{"formula": "hexagonal CaZnSn", "sg": "P63mc", "xc": "r²SCAN", "plasma energy [eV]": 1.6, "root mean square Fermi speed [×10⁶ m/s]": 0.54, "coupling weighted logarithmic mean phonon energy [meV]": 13, "coupling weighted root mean square phonon energy [meV]": 16, "lambda times mean square phonon energy [meV²]": 21, "phonon energy below which half of lambda lies [meV]": 13}
{"formula": "tetragonal Zn2SnS4", "sg": "I-42m", "xc": "r²SCAN", "powder d [pm/V]": 19.3, "largest d with pump and harmonic polarised alike [pm/V]": 26.4, "Miller ratio [pm/V]": 0.191}
{"formula": "tetragonal Al2SbP", "sg": "P-4m2", "case": "n-type carriers", "xc": "HSE06 with spin–orbit coupling", "Seebeck coefficient at 300 K (doping 1e+18 per cm³) [μV/K]": -383, "Seebeck coefficient at 300 K (doping 1e+19 per cm³) [μV/K]": -195, "Seebeck coefficient at 300 K (doping 1e+20 per cm³) [μV/K]": -63}
{"formula": "tetragonal Ga2SiS", "sg": "I-42d", "case": "n-type carriers", "xc": "HSE06 with spin–orbit coupling", "highest power factor over relaxation time (300 K) [×10¹⁰ W/(m K² s)]": 18, "highest power factor over relaxation time (600 K) [×10¹⁰ W/(m K² s)]": 65, "highest power factor over relaxation time (900 K) [×10¹⁰ W/(m K² s)]": 120}
{"formula": "Ba3Cu2Zn2As4", "sg": "P-3m1", "case": "at 300 K", "xc": "r2SCAN+rVV10", "lattice thermal conductivity within one 100 nm grain (a) [W/(m K)]": 2.7, "lattice thermal conductivity within one 100 nm grain (b) [W/(m K)]": 2.7, "lattice thermal conductivity within one 100 nm grain (c) [W/(m K)]": 1.4}
{"formula": "orthorhombic Ag2CdSiSe2S2", "sg": "Fmm2", "xc": "r²SCAN", "rms displacement at 298 K (Ag, a) [Å]": 0.227, "rms displacement at 298 K (Ag, b) [Å]": 0.191, "rms displacement at 298 K (Ag, c) [Å]": 0.179, "rms displacement at 298 K (Cd, a) [Å]": 0.146, "rms displacement at 298 K (Cd, b) [Å]": 0.138, "rms displacement at 298 K (Cd, c) [Å]": 0.165}
{"formula": "tetragonal ErPO4", "case": "calculated at 600 K", "xc": "r²SCAN", "cubic forces at classical thermal displacements percent of harmonic": 18, "four phonon percent of heat carrying phonons scattering": 10, "tunnelling percent of conductivity": 5}
{"formula": "orthorhombic Na2ZnGe", "sg": "Cmcm", "case": "mobile holes (h⁺)", "xc": "HSE06 with spin–orbit coupling", "Seebeck coefficient at 900 K (doping 1e+18 per cm³) [μV/K]": -44, "Seebeck coefficient at 900 K (doping 1e+19 per cm³) [μV/K]": -37, "Seebeck coefficient at 900 K (doping 1e+20 per cm³) [μV/K]": 36, "Seebeck coefficient at 900 K (doping 1e+21 per cm³) [μV/K]": 82}
{"formula": "rhombohedral BiNi2ScO6", "sg": "R3", "case": "calculated at 300 K", "xc": "r2SCAN+U", "lattice thermal conductivity within one 100 nm grain (a) [W/(m K)]": 5.0, "lattice thermal conductivity within one 100 nm grain (b) [W/(m K)]": 5.0, "lattice thermal conductivity within one 100 nm grain (c) [W/(m K)]": 5.2}
{"formula": "rhombohedral Ca3Si9B36C", "sg": "R3m", "xc": "r²SCAN", "largest longitudinal e [C/m²]": 0.01, "largest longitudinal d [pC/N]": 0.0, "largest shear d [pC/N]": 0.1, "size of hydrostatic d [pC/N]": 0.0, "largest longitudinal g [mV m/N]": 0.4, "largest thickness coupling k2 [%]": 0.0}
{"formula": "BaBiSbO6", "sg": "P-31c", "xc": "r²SCAN", "mean phonon frequency (Ba) [cm-1]": 89, "mean phonon frequency (Bi) [cm-1]": 157, "mean phonon frequency (Sb) [cm-1]": 228, "mean phonon frequency (O) [cm-1]": 424}
{"formula": "rhombohedral RbTlO2", "sg": "R-3m", "case": "calculated at 300 K", "xc": "r²SCAN", "median free path (heat carriers) [nm]": 10, "median speed (heat carriers) [km/s]": 2.0, "median lifetime (heat carriers) [ps]": 5.2}
{"formula": "orthorhombic VB4O7", "sg": "Cmcm", "case": "calculated at 600 K", "xc": "r2SCAN+U", "cubic forces at classical thermal displacements percent of harmonic": 14, "four phonon percent of heat carrying phonons scattering": 5, "tunnelling percent of conductivity": 10}
{"formula": "tetragonal Cu6Fe2SnS8", "sg": "P-4m2", "case": "calculated at 300 K", "xc": "r²SCAN", "cubic forces at classical thermal displacements percent of harmonic": 24, "four phonon percent of heat carrying phonons scattering": 13, "tunnelling percent of conductivity": 4}
{"formula": "HgZnTe2", "sg": "Pmn21", "case": "at 300 K", "xc": "r2SCAN+rVV10", "lattice thermal conductivity [W/(m K)]": 1.1, "isotopically pure lattice thermal conductivity [W/(m K)]": 1.1, "lattice thermal conductivity in 100 nm grains [W/(m K)]": 0.70, "lattice thermal diffusivity [mm²/s]": 0.84, "isochoric heat capacity [MJ/(m³ K)]": 1.29, "heat capacity weighted anharmonic linewidth percent of frequency": 3.8}
{"formula": "wurtzite ZnS", "sg": "P63mc", "xc": "r²SCAN", "highest polar longitudinal frequency [cm-1]": 343, "experimental value": "ZnS (sphalerite, F-43m): zone-centre LO phonon 350 cm⁻¹ (298 K, natural grains in sulfide ore, Raman)"}
{"formula": "orthorhombic PtSn4", "sg": "Ccce", "xc": "r²SCAN", "highest mode slope [cm-1/GPa]": 4.0, "highest mode Gruneisen parameter": 1.80, "least Gruneisen parameter of modes from 50 cm-1": 0.8, "bulk modulus [GPa]": 70}
{"formula": "monoclinic Y8Rh5C12", "sg": "C2/m", "xc": "r²SCAN", "formation energy [eV/atom]": -0.51}
{"formula": "hexagonal Nb3AlC2", "sg": "P63/mmc", "xc": "r²SCAN", "resistivity at 300 K (a) [μΩ cm]": 50, "resistivity at 300 K (c) [μΩ cm]": 84}
{"formula": "WMoS4", "sg": "P-3m1", "case": "electrons", "xc": "r2SCAN with spin–orbit coupling", "remark": "The undoped crystal's own electrons and holes change the coefficient by 10 μV/K or more up to 10¹⁸ per cm³ at 900 K, and the second set's often at heavier doping and lower temperature too. Those values hang on the gap, and on giving electrons and holes the same relaxation time. r2SCAN usually makes a gap too narrow. HSE06 gives these bands a gap of 1.33 eV", "Seebeck coefficient at 300 K (doping 1e+18 per cm³) [μV/K]": -601, "Seebeck coefficient at 300 K (doping 1e+19 per cm³) [μV/K]": -404, "Seebeck coefficient at 300 K (doping 1e+20 per cm³) [μV/K]": -215, "Seebeck coefficient at 300 K (doping 1e+21 per cm³) [μV/K]": -64}
{"formula": "ThNiSn", "sg": "F-43m", "case": "electrons", "xc": "r2SCAN with spin–orbit coupling", "remark": "The undoped crystal's own electrons and holes change the coefficient by 10 μV/K or more up to 10¹⁹ per cm³ at 300 K, up to 10²⁰ at 600 K and up to 10²⁰ at 900 K, and the second set's often at heavier doping and lower temperature too. Those values hang on the gap, and on giving electrons and holes the same relaxation time. HSE06 gives these bands a gap of 0.20 eV", "Seebeck coefficient at 900 K (doping 1e+18 per cm³) [μV/K]": -28, "Seebeck coefficient at 900 K (doping 1e+19 per cm³) [μV/K]": -40, "Seebeck coefficient at 900 K (doping 1e+20 per cm³) [μV/K]": -132, "Seebeck coefficient at 900 K (doping 1e+21 per cm³) [μV/K]": -137}
{"formula": "monoclinic Y2Ag2Se3S", "sg": "Cm", "xc": "r²SCAN", "rms displacement along one axis at 298 K (Ag) [Å]": 0.154, "rms displacement along one axis at 298 K (Y) [Å]": 0.098, "rms displacement along one axis at 298 K (Se) [Å]": 0.101, "rms displacement along one axis at 298 K (S) [Å]": 0.102}
{"formula": "Lu2MgS4 thiospinel", "xc": "r²SCAN", "mean phonon frequency (Lu) [cm-1]": 104, "mean phonon frequency (Mg) [cm-1]": 240, "mean phonon frequency (S) [cm-1]": 242}
{"formula": "hexagonal Mo2Ga2C", "sg": "P63/mmc", "xc": "r²SCAN", "formation energy [eV/atom]": -0.15}